Ti(OMe)4 adsorbed on bare NiSi(010), in the setting Pnma, whose b is the shortest axis, coverage 0.89 per nm², intact; rev-vdW-DF2 (remark: may include a relaxation of the slab itself; partly dissociated, with a bond stretched by over 18%; the thin slab distorts; the surface is metastable, as it has a lower form); min. d(Ti–Ni), adsorbate Ti to surface Ni 2.39 angstrom